Computed values

r2SCAN+rVV10 predicts that a Si atom (bonded to 3 C and Cl) of intact adsorbed SiMe3Cl on bare anatase TiO2(101) (coverage 0.86 per nm²) (remark: at best metastable, as a reacted form is lower) has a shortest bond length Si-C of 1.85 Å, a longest bond length Si-C of 1.87 Å, a bond length Si-Cl of 2.12 Å and a height above the adsorbate-free surface's top heavy atom of 2.9 Å.
r2SCAN+rVV10 predicts that a surface Si atom (bonded to 3 C, and to O of the adsorbate; 0.1 Å below the adsorbate-free surface's top heavy atom) beside intact adsorbed EtOH on 4H-SiC (11-20), clean (adsorption density 0.93 nm⁻²) (remark: at best metastable, as a reacted form is lower) has a shortest bond length Si-C of 1.79 Å, a longest bond length Si-C of 1.88 Å and a bond length Si-O (to the adsorbate) of 1.82 Å.